Computed values

compound	symmetry	theory	result
KInS2	#15	r2SCANh	theoretical smallest direct gap 3.29 eV
LuAu2	#139	B3LYP	ΔHf -0.95 eV per atom